Simulation summary

Mg2TaN3 (space group No. 12), p-type carriers by HSE06 + spin-orbit coupling → Seebeck coefficient at 900 K and a carrier concentration of 1e+18 cm⁻³ 721 uV/K, Seebeck coefficient at 900 K and a carrier concentration of 1e+19 cm⁻³ 524 uV/K, Seebeck coefficient at 900 K and a carrier concentration of 1e+20 cm⁻³ 333 uV/K, Seebeck coefficient at 900 K and a carrier concentration of 1e+21 cm⁻³ 167 uV/K
CsCl-type cesium bromide by r2SCAN+rVV10 → one-dimensional rms displacement of Cs atoms at 0 K 0.050 Å, one-dimensional rms displacement of Br atoms at 0 K 0.055 Å
Ba2Bi2O7 (space group Imma), at 300 K by DFT (r2SCAN) → single-grain lattice thermal conductivity κl (a axis, 100 nm grain) 2.1 W m⁻¹ K⁻¹, lattice thermal conductivity κL of an individual 100 nm crystallite along the b axis 2.2 W m⁻¹ K⁻¹, intragrain lattice thermal conductivity along c for a grain size of 100 nm 1.7 W m⁻¹ K⁻¹
AgGeF6 (space group P-1), at 300 K by DFT (r2SCAN) → phonon thermal conductivity along the a axis 3.3 W m⁻¹ K⁻¹, lattice thermal conductivity κl in the b direction 2.7 W m⁻¹ K⁻¹, κ_lat (c axis) 4.1 W m⁻¹ K⁻¹
maleevite (BaSi2B2O8), at T = 600 K by DFT (r2SCAN) → cubic anharmonicity of the forces at classical thermal amplitudes as a percentage of the harmonic term 17, percentage contribution of four-phonon processes to the scattering of heat-carrying phonons 11, coherences' conductivity κC as a percentage of total lattice thermal conductivity 30
Ca2Zr3O8 (space group No. 12) by DFT (r2SCAN) → E_form -3.6 eV/atom
CuHg2InS4 (space group Pmn21), electrons by HSE06 + spin-orbit coupling → peak relaxation-time-normalized power factor at 300 K 1.2 ×10¹⁰ W/(m K² s), peak relaxation-time-normalized power factor at 600 K 3.2 ×10¹⁰ W/(m K² s), peak relaxation-time-normalized power factor at 900 K 5.9 ×10¹⁰ W/(m K² s)
Cd(H2PO3)2·H2O (space group P-1), electrons by HSE06 + spin-orbit coupling → peak relaxation-time-normalized power factor at 300 K 9.7 ×10¹⁰ W/(m K² s), peak relaxation-time-normalized power factor at 600 K 18 ×10¹⁰ W/(m K² s), peak relaxation-time-normalized power factor at 900 K 24 ×10¹⁰ W/(m K² s)